Computed values

Within RPA@r2SCAN, CsHSe (I4mm) is found to have an enthalpy of formation of -0.82 eV atom⁻¹. In the lab, CsHSe (Pm-3m) shows a formation enthalpy of -36.7 kcal/mol (298 K).

Within PET-OMat-S (machine-learned potential), BaZnSiGe2 (I4mm) is found to have a K_0 of 54 GPa.

ordered Ga0.6Al0.4As0.4Sb0.6 (R3m) was studied in r²SCAN, where its lowest zone-center optical phonon frequency (negative if imaginary) equals 37.46 cm⁻¹.

Within OFR2, Ge2PtS6 (C2/m) is found to have an electron effective mass of 0.56 mₑ.

Within HSE06, In2Ga2PSbN2 (Pm) is found to have a D(E) averaged from about 0.4 eV below to about 0.4 eV above E_F of 0.060 states/eV per atom.

Within DSH, BeCu2Br3Cl (Cm) is found to have a calculated band-gap energy of 5.58 eV.

Mn2B (I4/mcm) (at 8 GPa) was studied in PBEsol, where its lowest zone-center optical phonon frequency (negative if imaginary) equals 253.4 cm⁻¹.

Bi2OS2 (Ibam) (+4.5% shear strain between [100] and [001]) was studied in r2SCAN+D3(BJ) (remark: without LO-TO splitting), where its ω_max(Γ) equals 451 cm⁻¹.